* gaseous SeBr4, name: selenium tetrabromide: G0W0@ωB97X-D3(BJ)//ωB97X-D3(BJ) negative of the energy of occupied level 7 relative to vacuum, counted from the highest, degenerate levels grouped 15.5 eV
* gaseous Hf(SiH3)(NMe2)3, name: tris(dimethylamido)(silyl)hafnium: G0W0@ωB97X-D3(BJ)//ωB97X-D3(BJ) (remark: not checked against measurements) negative of the energy of occupied level 7 relative to vacuum, counted from the highest, degenerate levels grouped 14.0 eV, negative of the energy of occupied level 8 relative to vacuum, counted from the highest, degenerate levels grouped 15.2 eV, negative of the energy of occupied level 9 relative to vacuum, counted from the highest, degenerate levels grouped 15.5 eV, negative of the energy of occupied level 10 relative to vacuum, counted from the highest, degenerate levels grouped 15.6 eV, negative of the energy of occupied level 11 relative to vacuum, counted from the highest, degenerate levels grouped 16.2 eV, negative of the energy of occupied level 12 relative to vacuum, counted from the highest, degenerate levels grouped 16.5 eV